DFT results

r2SCAN+rVV10 run on regular Si-N bond near the interface of nitrided SiO2 on the polar faces of 4H-SiC, 0.3 Å into the amorphous SiO2 from interface 1, the Si face, (0001), of 4H-SiC against nitrided SiO2, total charge 0, reaction: among the atoms of Si-N + HCl, a step that breaks Si-C and Cl-H and forms Si-Cl, Si-C and N-H (remark: one path at one site in one model; a more direct path may be much lower; more than one step, with one saddle converged; not checked against measurements) finished: saddle-point energy relative to the neutral site and HCl at infinite separation = 1.93 eV